DFT results

Crystal	Space group	Case	Functional	Remark	Result
Sr<sub>2</sub>PtCd<sub>3</sub>Ga<sub>4</sub>	P-4m2, No. 115	-	HISS	-	density of states within about 0.2 eV of the Fermi energy 0.354 states/eV per atom
Mn<sub>2</sub>PdNiSb<sub>2</sub>	R3m, No. 160	under biaxial strain of +2% in the (0001) plane	DFT (LDA)	-	density of states within about 0.2 eV of the Fermi energy 0.269 states/eV per atom; spin polarisation of the electronic states near the Fermi level 85.76 %; largest single-site spin moment (m<sub>max</sub>) 3.612 Bohr magnetons
VIr<sub>7</sub>	P-6m2, No. 187	-	DFT-HSE06	-	density of states within about 0.2 eV of the Fermi energy 0.524 states/eV per atom
Pt<sub>7</sub>In	Fm-3m, No. 225	-	BLYP	doubtful	density of states within about 0.2 eV of the Fermi energy 1.276 states/eV per atom
Y<sub>2</sub>ReRu<sub>2</sub>	Immm, No. 71	-	DFT (LDA)	-	density of states within about 0.2 eV of the Fermi energy 0.665 states/eV per atom
plutonium	Fddd, No. 70	under biaxial strain of +2.4% in the (010) plane	DFT-r2SCAN	-	density of states within about 0.2 eV of the Fermi energy 2.054 states/eV per atom; avg. Fermi velocity v<sub>F</sub> 2.485 10⁵ m/s; E<sub>strained</sub> − E<sub>unstrained</sub> 24.97 meV atom⁻¹; mean in-plane stress (negative in compression) 9.330 GPa
Ru<sub>5</sub>Pt<sub>4</sub>	I4/mmm, No. 139	-	vdW-DF3-opt1	-	density of states within about 0.2 eV of the Fermi energy 0.898 states/eV per atom
MoAu<sub>5</sub>	P-62m, No. 189	-	DFT (LDA)	-	density of states within about 0.2 eV of the Fermi energy 0.596 states/eV per atom; spin polarisation of the electronic states near the Fermi level 16.71 %; largest single-site spin moment (m<sub>max</sub>) 0.702 Bohr magnetons
ThPb	I4<sub>1</sub>/amd, No. 141	-	DFT-PBEsol	-	density of states within about 0.2 eV of the Fermi energy 0.971 states/eV per atom; avg. Fermi velocity v<sub>F</sub> 3.987 10⁵ m/s; total energy with respect to the P4/mmm structure 51.53 meV atom⁻¹
Al<sub>5</sub>Sn<sub>3</sub>	P4/mmm, No. 123	-	DFT-PBEsol	-	density of states within about 0.2 eV of the Fermi energy 0.440 states/eV per atom
FeIrSe<sub>3</sub>	Cmc2<sub>1</sub>, No. 36	-	BLYP	-	density of states within about 0.2 eV of the Fermi energy 0.434 states/eV per atom
Sc3N	R-3c	-	DFT-r2SCAN	doubtful: the average over energy may be far from the value at the Fermi level itself, and can even change the other way	density of states within about 0.2 eV of the Fermi energy 1.168 states/eV per atom